Task: estimate the hybrid DFT (HSE06) result for a Si vacancy near the interface of SiO$_2$ on the (1$\bar{1}$00) face of 4H-SiC (4H-SiC side of interface 1, 1.0 Å deep, C_3O_1 site) (remark: one site in one model; the defect moves or rebonds away from this site; includes a wider rearrangement of the stack; this method missed its lab check).
Answer: Fermi level above the 4H-SiC VBM at which charge states +2 and +1 have equal formation energy 0.89 eV, +2/+1 transition level below the CBM of 4H-SiC 2.24 eV, E$_t$ − E$_v$ (+2/+1), a-SiO$_2$ 3.04 eV, E$_{CBM}$(a-SiO$_2$) − ε(+2/+1) 4.43 eV, Fermi level above the 4H-SiC VBM at which charge states +1 and 0 have equal formation energy 1.59 eV and +1/0 transition level below the CBM of 4H-SiC 1.55 eV